Calculated properties

At the DFT-HSE06 level, a pair made of lithium incorporated on the gallium sublattice and an interstitial hydrogen atom in wurtzite GaN (charge +1, spin 1, about Cs symmetry, nucleus: Ga with 4 N at 1.91 to 1.96 Å, 3.84 Å from the atom with the most spin, mean of 2 alike) shows a ⁶⁹Ga quadrupole coupling constant of -13.7 MHz, a ηQ of 0.17, a N↑ − N↓ in the atom's Voronoi cell of 0.000 electrons, a PAW-sphere s spin population of the atom of -0.001 electrons and a d-projected spin magnetization within the atom's PAW sphere of 0.001 electrons.

According to DD-PBE0 on HSE06 geometries, rhodium incorporated on the gallium sublattice in monoclinic Ga2O3 (charge +1, spin 1/2, on the Ga site with 6 O at a mean 2.00 Å, about Cs symmetry, nucleus: Ga with 6 O at 1.92 to 2.13 Å, 3.12 Å from the atom with the most spin, mean of 2 alike) has a ⁶⁹Ga quadrupole coupling constant of 10.9 MHz and a N↑ − N↓ in the atom's Voronoi cell of 0.001 electrons.